compound	symmetry	functional	remark	highest zone-center phonon [cm-1]
C7H9NO2S	P1	rVV10	doubtful: the cell isn't fully relaxed; without LO-TO splitting	3395
Ca3Sc3Sn2TaO14	P321	MACE-MPA-0 (machine-learned potential)	without LO-TO splitting	704